Calculated properties

GaZn2Y3, (110)-cut slab, around 8 angstroms thick, outermost gallium swapped out for tin
functional: WC
electronic density of states near the Fermi level (within about 0.2 eV): 0.810 states/eV per atom

In2Hf4BN(10-10) in No. 164, 5.8 Å thick film
functional: HSE
electronic density of states near the Fermi level (within about 0.2 eV): 0.541 states/eV per atom

HfNiAs2, (001)-cut slab, slab thickness of about 13 Å, indexed in the ordered cell, As atoms nearest the surface replaced with Sb
functional: HSE
electronic density of states near the Fermi level (within about 0.2 eV): 0.282 states/eV per atom

WTaTi in No. 156
functional: HSE12s
electronic density of states near the Fermi level (within about 0.2 eV): 0.728 states/eV per atom
Fermi velocity averaged over the Fermi surface: 4.114 10⁵ m/s

Zr2Hf3N4 in No. 12
functional: GGA-PBEsol
electronic density of states near the Fermi level (within about 0.2 eV): 0.378 states/eV per atom

Ti3W3Al2 in R32, (10-10) surface, 10.2 Å film
functional: HSE
electronic density of states near the Fermi level (within about 0.2 eV): 0.654 states/eV per atom

YScAu2Ge2 in P3m1, (11-20) surface, 6.5 Å film
functional: HSE
electronic density of states near the Fermi level (within about 0.2 eV): 0.180 states/eV per atom

YTi2S4I in P4/mmm, (101) surface, 4.1 Å film
functional: LDA
electronic density of states near the Fermi level (within about 0.2 eV): 0.909 states/eV per atom

CuAg9 in No. 83
functional: rev-vdW-DF2
remark: doubtful: the k-mesh, or the interpolation on it, may be too coarse
electronic density of states near the Fermi level (within about 0.2 eV): 0.267 states/eV per atom

In3Ag8(100) in No. 12, 13.5 Å thick film
functional: LDA
electronic density of states near the Fermi level (within about 0.2 eV): 0.329 states/eV per atom

ordered PdIn0.75Al0.25(110) in No. 123, 4.4 Å thick film
functional: GGA-PBEsol
remark: doubtful
electronic density of states near the Fermi level (within about 0.2 eV): 0.447 states/eV per atom

TaNb6Ru7 in C2/m, (100) surface, 9.2 Å film
functional: HSE
electronic density of states near the Fermi level (within about 0.2 eV): 0.472 states/eV per atom

Zn4Pt5Zr(110) in No. 123, 6.1 Å thick film
functional: HSE
remark: doubtful
electronic density of states near the Fermi level (within about 0.2 eV): 0.242 states/eV per atom

Zr2RhAu6 in C2/m, (100) surface, 12.0 Å film
functional: r²SCAN+rVV10
electronic density of states near the Fermi level (within about 0.2 eV): 0.617 states/eV per atom

Mo6Ta(0001) in No. 166, 12.7 Å thick film
functional: BEEF-vdW
electronic density of states near the Fermi level (within about 0.2 eV): 0.956 states/eV per atom

NiPt5Fe4(101) in No. 123, 10.6 Å thick film
functional: HSE
electronic density of states near the Fermi level (within about 0.2 eV): 0.337 states/eV per atom
spin polarization ratio near the Fermi energy: -27.08 %